Calculations on a Cl atom (in Cl3Ti; bonded to Ti; one of 3 alike) of the adsorbed product of the step S-H* + TiCl4 → S-TiCl3* + HCl on zinc-blende ZnS(110) with as many H2S as top-layer Zn, one in three dissociated to SH and H (surface coverage 0.82 nm⁻²) with r²SCAN ΔSCF on r²SCAN+rVV10 geometries (remark: its lab check passed, but had no case like this; the surface is metastable, as it has a lower form; the product may have lower forms) yield a Cl 2p3/2 BE (vs. E_vac of the adsorbate-free surface, one-point calibration to experiment) of 203.89 eV.

With r²SCAN ΔSCF on r²SCAN+rVV10 geometries, we obtain for a Cl atom (bonded to Hf of the surface; accepting an H bond from N) of reacted Cl2 (split into Cl (on Hf) and Cl (on N)) on aminated (001)-oriented monoclinic HfO2 with surface densities of 3.8 nm⁻² for bridging NH2 and 3.8 nm⁻² for bridging OH (surface coverage 0.95 nm⁻²) (remark: its lab check passed, but had no case like this; the surface is metastable, as it has a lower form; other products may be lower) a Cl 2p3/2 BE (vs. E_vac of the adsorbate-free surface, one-point calibration to experiment) of 202.16 eV.